First-principles data

Formula; Case; Functional; Remark; in-plane infrared intensity Ix + Iy per cell [km/mol]
OH-terminated α-cristobalite SiO₂(101) with 4.9 single Si-OH groups per nm²; band of the Si-O stretch of OH bonded to Hf and Si (one mode per cell) at the reacting site before the step O-HfCl3* + N2H4 → O-HfCl2(NHNH2)* + HCl (earlier: HfCl4 binds at O-H and loses Cl as HCl), 1.6 nm² supercell; DFT (PBEsol); "not checked against measurements; less sure, as it couples to atoms that were held; rough, from few k-points"; 440